Computed values

[WC] tetragonal SnZrBa2O6 (P4/mmm): electron effective mass m* = 0.31 m_0
[DFT-PBE] rhombohedral YSb5O12 (R-3m): electron effective mass m* = 1.24 m_0
[DFT-PBE] orthorhombic ScGe2TaO6 (Amm2): electron effective mass m* = 0.57 m_0
[rev-vdW-DF2] tetragonal Ti2SrBaO6 (P4/mmm), under an applied pressure of 6 GPa: electron effective mass m* = 0.56 m_0
[DFT-r2SCAN] Y2GaN3 (I4/mmm): electron effective mass m* = 0.30 m_0
[DFT-PBE] In2AlAs3 (Pm), -2.4% uniaxial strain along [100] (remark: doubtful: the gap is so narrow that the bands may be inverted): electron effective mass m* = 0.03 m_0
[PBEsol+D3] orthorhombic AlB3N3P (Pmm2), under an applied pressure of 1.5 GPa: electron effective mass m* = 0.40 m_0
[DFT (LDA)] trigonal Sr2GeTe3 (P-3m1): electron effective mass m* = 0.19 m_0
[LAK] rhombohedral AlSc4Y2N7 (R3m): electron effective mass m* = 0.30 m_0
[DFT-r2SCAN] NaLiY2Te4 (Cm): electron effective mass m* = 0.43 m_0
[TPSS] tetragonal NbScO4 (P-4m2), lattice parameters set to YNbO4 values (remark: doubtful): electron effective mass m* = 0.61 m_0
[DFT-PBE] Ge3Si13 (Cm), +1.6% biaxial strain in the (001) plane: electron effective mass m* = 0.28 m_0
[DFT-PBEsol] tetragonal TiZr2HfO8 (P-42m), under biaxial strain of +1.5% in the (001) plane, other dimensions fixed (remark: doubtful): electron effective mass m* = 1.94 m_0
[DFT-PBE] hexagonal Al2ScN3 (P63mc): electron effective mass m* = 0.90 m_0
[GLLB-SC] Ge3SiO8 (C2), +2% biaxial strain in the (001) plane, other dimensions held: electron effective mass m* = 0.58 m_0
[WC] monoclinic InSc5N6 (P2/m): electron effective mass m* = 0.26 m_0
[DFT-PBE] monoclinic Al3InO6 (Cm), lattice parameters set to InGa3O6 values: electron effective mass m* = 0.29 m_0
[DFT-PBEsol] YTeI, 2D sheet: electron effective mass m* = 0.62 m_0
[DFT-PBE] monoclinic GaScO3 (Cm), -1.6% isotropic strain within the (010) plane: electron effective mass m* = 0.40 m_0
[DFT-PBE] trigonal BiMn2Cl (P3m1) (remark: doubtful: the gap is so narrow that the bands may be inverted): electron effective mass m* = 0.26 m_0
[DFT (LDA)] Ge2Sc2Se5 (P-3m1): electron effective mass m* = 0.22 m_0
[DFT-PBE] trigonal Mg2PbSe3 (P-3m1): electron effective mass m* = 0.27 m_0
[DFT-PBE] raspite (PbWO4) (P21/c), -0.5% uniaxial strain along [100] (remark: doubtful): electron effective mass m* = 1.60 m_0
[DFT-PBEsol] orthorhombic Zr3HfO8 (Pmm2), -2% isotropic strain within the (001) plane: electron effective mass m* = 0.83 m_0
[DFT-PBE] rhombohedral TaBiCd2O6 (R-3), -3% isotropic strain within the (0001) plane: electron effective mass m* = 0.48 m_0
[DFT-PBE] rhombohedral ZnMgGe2O6 (R3): electron effective mass m* = 0.30 m_0
[vdW-DF2] cubic perovskite RbPbCl3 (Pm-3m): electron effective mass m* = 0.28 m_0
[BLYP+D3] Ga3AlN4 (P3m1), +1% biaxial strain in the (10-10) plane: electron effective mass m* = 0.21 m_0
[DFT-PBE] orthorhombic GeO2 (C2221): electron effective mass m* = 0.66 m_0
[LAK] orthorhombic SnSrS2 (Pmm2): electron effective mass m* = 0.19 m_0
[GLLB-SC] 3C-SiC: electron effective mass m* = 0.31 m_0; vs measured: electron mass 0.31 m_e (zincblende)
[DFT (LDA)] monoclinic HgCdBr4 (C2/m), lattice parameters set to CdHgCl4 values (remark: doubtful): electron effective mass m* = 0.38 m_0